With DFT-r2SCAN, we obtain for a Si dangling bond (backed by two N and one O) with P in place of the Si near the interface of SiO2 on Si3N4 (0.7 Å into the amorphous Si3N4 from interface 2) (remark: one site in one model; one charge is only metastable; the glass itself may hold the carrier; the same calculation in HSE06 missed its lab check) a thermodynamic transition level ε(+1/0) relative to the valence band maximum of amorphous Si3N4 of -0.15 eV.